First-principles data

Q: What does r²SCAN give for an O atom (bonded to 2 In, 1 Ga and 1 Zn; 2.48 Å from the defect) at interstitial H (charge -1; as H on metal; nearest metals In at 1.8 Å, Zn at 1.9 Å, Ga at 2.7 Å, In at 2.9 Å and In at 3.3 Å) in amorphous In-Ga-Zn oxide (In:Ga:Zn = 3:1:1) (remark: such values missed their lab check; a learned potential made the glass; usually not the lowest form at this charge)?
A: The NQCC C_Q for ¹⁷O is -3.47 MHz and the asymmetry parameter of the nuclear quadrupole interaction is 0.47.

Q: What does rev-vdW-DF2 give for the dissociation of SiI2OC(CH3)(CHC(CH3)(O))* into acac* and SiI2* on Ru/Si-terminated RuSi(110) (CsCl structure) (acac: acetylacetonate) (remark: this method missed its lab check)?
A: The E_TS − E_IS, with the adsorbed reactant as initial state is 1.02 eV.